Computed values

| Crystal | Space group | System | Theory | Lowest optical phonon at the zone centre (negative if imaginary) [cm⁻¹] |
|---|---|---|---|---|
| trigonal Ga3Al3As5Sb | P3m1 | +2% equibiaxial strain in (0001), other strain components zero | PET-OMat-S (machine-learned potential) | 37.53 |